First-principles data

Calculations on a (010) slab of TaMoN (space group Cm, No. 8) (film thickness 5.9 Å) with hybrid DFT (HSE06) (remark: doubtful: the cells may differ in a second way, such as a distortion that only some of them made, so their differences needn't come from the stated change) yield a near-Fermi-level density of states (DOS, window half-width ≈ 0.2 eV) of 0.412 states/eV per atom.